MoBr₄* + Zn* → MoBr₃* + ZnBr* on Mo(110) predosed to 14.3 Zn per nm² (periodic surface cell of 1.12 square nanometres) was studied in RPBE//rev-vdW-DF2 (remark: the barrier may be too low, as DFT didn't follow the whole path; DFT didn't follow the whole path), where its activation barrier with respect to the separately adsorbed reactants equals 0.32 eV.
The reaction Zn* + N2H4(g) → Zn(N2H4)* at a top Zn atom (originally bonded to 4 F and 1 O) on fluorinated wurtzite ZnO(10-10), with 11.9 F per nm² (1.34 nm² cell) was studied in RPBE//r2SCAN+rVV10 (remark: not checked against measurements; the surface is metastable, as it has a lower form), where its reaction energy ΔE for taking up the ligand equals -0.44 eV.
Within HSE06 on r2SCAN geometries, substitutional Sb solute on the Al site at the (0001) deformation fault (I2) in aluminium nitride in P6₃mc (charge state 0) (remark: not checked against measurements; a lower structure may be missing) is found to have a segregation energy at the site closest to the fault plane (negative = bound) of -0.477 eV.
An interstitial Ta atom in GaAl₇N₈ in Cm (alloy with ordered site occupancies) was studied in DD-RSH-CAM (remark: a lower state may be missing; not converged with the cell's size; spin-orbit coupling matters here, and is left out; less sure for a partly filled d or f shell; a charge may not be stable; this method missed its lab check), where its transition level ε(+/0) measured from the VBM equals 4.39 eV, its transition level ε(+/0) measured down from the CBM equals 1.60 eV, its transition level ε(0/-) measured from the VBM equals 4.50 eV and its transition level ε(0/-) measured down from the CBM equals 1.49 eV.
Within PBE0-D3(BJ)//ωB97X-D3(BJ), the gas-phase dissociative ionization e⁻ + GeH2(OH)2 → GeH2(OH)⁺ + OH + 2 e⁻ (remark: not checked against measurements) is found to have a thermochemical reaction threshold ΔE(0 K) of 11.85 eV.
Within rev-vdW-DF2 on r2SCAN+rVV10 geometries, a single Sn atom on free-standing graphene with a divacancy whose rim is decorated with one H on each of its 4 atoms (remark: not checked against measurements) is found to have a ΔE‡ for passage through the sheet, relative to the landing site of 2.82 eV.
H substituting for O in a stack of orthorhombic Hf₀.₅Zr₀.₅O₂ sandwiched between TiN(111) electrodes (0.9 Å from the terminating plane of the electrode at interface 1, local bonding 3 Ti + 1 Zr, density per area 6.3×10¹³ cm⁻²) was studied in GGA-PBEsol (remark: one site in one model), where its defect-induced gain in Bader electrons of the electrode equals 0.39 and its Bader charge of the H atom equals -0.71 e.
Within transition-state theory on r2SCAN+rVV10, the reaction N-H* + Si2H6 → N-SiH2(SiH3)* + H2 on amorphous Si₂N₂O functionalized with NH₂ at 1.7/nm², OH at 3.4/nm² and NH at 3.4/nm² (1.18 nm² supercell, gas pressure 10 Pa) (remark: this method missed its lab check on sticking probabilities; its edge-sharing tetrahedra may be unusually reactive; one patch of a glass that a learned potential made; the slab has a lower form; with estimated vibrations) is found to have a log10(r_net / s⁻¹) per site at 150 °C, competing reactions neglected of -13.7, a log10(r_net / s⁻¹) per site at 250 °C, competing reactions neglected of -11.2, a log10(r_net / s⁻¹) per site at 350 °C, competing reactions neglected of -9.5 and a log10(r_net / s⁻¹) per site at 450 °C, competing reactions neglected of -8.2.
Within rev-vdW-DF2, the surface reaction Al(C₂H₅)₂_ads → Al(C₂H₅)_ads + C₂H₅_ads at the Al/Co-terminated (110) surface of CoAl is found to have a d(Al–C) at the transition state for the bond being cleaved of 2.40 Å, a magnitude of the imaginary vibrational wavenumber at the saddle point, slab kept rigid of 40 cm-1, a net charge on the adsorbate at the saddle point (Bader partitioning) of 0.59 e and a ZPE correction to the forward barrier of -0.01 eV.
An interstitial Ar atom in elemental silicon (most stable configuration on the diffusion path) was studied in GGA-PBEsol (remark: a rival form or path lies close; the same calculation in r2SCAN missed its lab check), where its isotropic elastic dipole in charge state 0 (positive for lattice expansion) equals 13.6 eV.
Within PBE0-D3(BJ)//ωB97X-D3(BJ), the reactant complex of the gas-phase insertion MoCl5 + SiCl2 → Mo(SiCl3)Cl4 (doublet) (remark: not checked against measurements) is found to have a 298 K enthalpy referenced to the isolated reactants of -56.0 kJ mol⁻¹.
Within HSE, a B–Sn defect pair (B_Si–Sn_Si) in α-quartz silicon(IV) oxide in P3₂21 (charge 0, spin 1/2, about C1 symmetry, nucleus: B with 4 O at 1.40 to 1.50 Å, part of the defect, 1.5 Å from the atom with the most spin) (remark: in a test radical the isotropic part was over 25% off the all-electron value) is found to have a boron-11 hyperfine tensor eigenvalue closest to zero of -15.9 MHz, an intermediate-magnitude principal value of the ¹¹B hyperfine tensor of -17.3 MHz, a ¹¹B principal hyperfine component Azz (largest in magnitude) of -24.4 MHz and a core spin-polarisation contribution to the ¹¹B Fermi contact term of 1.53 MHz.
Substitutional Sn on the Si site at the C core of the basal 90° Shockley partial dislocation in carborundum in P6₃mc (4H polytype, Burgers vector 1/3⟨1-100⟩, line along ⟨11-20⟩, glide plane (0001), core structure: glide set, with the double-period reconstruction, one defect per 12.3 Å of line) was studied in r²SCAN, where its nearest-neighbor distance of Sn in bulk, q = 0 equals 2.09 Å, its Löwdin partial charge of Sn in the bulk for the 0 charge state equals 1.09 e and its relaxation volume Ω_rel in the bulk for charge state 0 equals 9.6 Å3.
Within HSE06 ΔSCF, an O atom (bonded to 4 Al at 1.85 to 1.98 Å; 4.0 Å from the defect's centre; 1.1 Å into the amorphous Al2O3 from the interface) at an O vacancy (charge +2; 5.1 Å into the amorphous Al2O3 from the interface) in a stack of amorphous Al₂O₃/amorphous InGaZnO₄ heterostructure (remark: atoms' shifts narrowly missed their lab check; one small model of the interface; includes a wider rearrangement of the stack; not converged with the cell's size) is found to have a ΔBE (O 1s, same atom, with defect minus without) of 1.59 eV.
Within r2SCAN-D4/SMD//B3LYP-D4 with no outer waters, the 1e⁻/1H⁺ reduction of [Ru(OH)₃(H₂O)₃]⁺(aq) to [Ru(OH)₂(H₂O)₄]⁺(aq) (remark: the same calculation in ωB97M-V/SMD missed its lab check; the method's mean absolute error on like measurements is 0.26 V) is found to have a standard reduction potential E° versus the standard hydrogen electrode of 0.38 V.
Within CCSD(T)//ωB97X-D3(BJ), gaseous Ni(CNMe) (name: (methyl isocyanide)nickel) (remark: not checked against measurements) is found to have an electron affinity E(optimized neutral) − E(optimized anion) of -0.07 eV and an anion vertical detachment energy of 0.18 eV.